First-principles data

Cu8SF6 (R-3)
functional: LDA+U
remark: doubtful: the gap is so narrow that the bands may be inverted
electron effective mass m*: 0.53 m₀

Rb2K2Au4SeS3 (Imm2)
functional: DFT-LDA
electron effective mass m*: 0.40 m₀

CaF6VZn (P312)
functional: r2SCAN meta-GGA
electron effective mass m*: 0.59 m₀

Al3Ga4N5P2 (Cm)
functional: HSE06 hybrid DFT
electron effective mass m*: 0.20 m₀

AgScSO5 (C2/c)
functional: r2SCAN meta-GGA
electron effective mass m*: 0.60 m₀

BaC3Cd2N6 (C2/m)
functional: r2SCAN meta-GGA
electron effective mass m*: 0.68 m₀

LaSi2NbO8 (I-4m2)
functional: TM
remark: doubtful
electron effective mass m*: 6.12 m₀

HgRb2Se (Fm-3m)
functional: DFT (PBEsol)
electron effective mass m*: 0.34 m₀

MgCdZn3Se5 (R3m)
functional: DFT (PBEsol)
electron effective mass m*: 0.10 m₀

Li5CuO4 (C2/m)
functional: PBEsol+U
electron effective mass m*: 1.06 m₀

AuMgRbSe2 (Cmme)
functional: SOGGA
remark: doubtful
electron effective mass m*: 0.32 m₀

HgO4Rh2 (Fd-3m)
functional: r2SCAN+D3(BJ)-ATM
remark: doubtful
electron effective mass m*: 0.55 m₀

K2NaO4Sb (I-4)
functional: r2SCAN+D3(BJ)
electron effective mass m*: 0.49 m₀

Ag2Cl4CsTl (P2/m)
functional: r2SCAN+D4
electron effective mass m*: 0.52 m₀

CdIn2SSe2Te (P1)
functional: r2SCAN meta-GGA
electron effective mass m*: 0.16 m₀

Ba2Br2FH (P-4m2)
functional: HSE06 hybrid DFT
electron effective mass m*: 0.52 m₀

K2LiSb (F-43m)
functional: r2SCAN meta-GGA
electron effective mass m*: 0.18 m₀

As4Ga5N (I-4)
functional: optB88-vdW
remark: doubtful: the gap is so narrow that the bands may be inverted
electron effective mass m*: 0.02 m₀

Al3Br2Hg3IS3 (P31m)
functional: SOGGA
electron effective mass m*: 0.25 m₀

PbS4Sr3 (P4/mmm)
functional: DFT-LDA
electron effective mass m*: 0.20 m₀

CsF3Ge (P21/m)
functional: DFT (PBEsol)
remark: doubtful: two programs disagree under PBEsol
electron effective mass m*: 2.22 m₀

HgILiSe (R3m)
functional: r2SCAN-L
electron effective mass m*: 0.07 m₀

RbNaSb2S4 (C2)
functional: SG4
electron effective mass m*: 0.45 m₀

SrMg4S2O3 (Cm)
functional: DFT-LDA
electron effective mass m*: 0.30 m₀

Ag2AuBrSe3Te (Cm)
functional: TASK
electron effective mass m*: 0.16 m₀

MgTiO3 (Cmc21)
functional: SCAN+rVV10
remark: doubtful
electron effective mass m*: 2.11 m₀

Cu2ZnHfS4 (I-42m)
functional: TASK
remark: doubtful
electron effective mass m*: 0.70 m₀

SrAgTeCl (P4/nmm)
functional: MGGAC
electron effective mass m*: 0.32 m₀

B2Cl2O3Sn (P31m)
functional: r2SCAN+rVV10
electron effective mass m*: 0.71 m₀

AlInSi2O7 (C2)
functional: r2SCAN+rVV10
electron effective mass m*: 0.45 m₀

ordered SrZr0.5Ti0.5O3 (C2/m)
functional: r2SCAN meta-GGA
electron effective mass m*: 0.75 m₀

Ge2O6Zr (P-31m)
functional: WC
remark: doubtful
electron effective mass m*: 0.85 m₀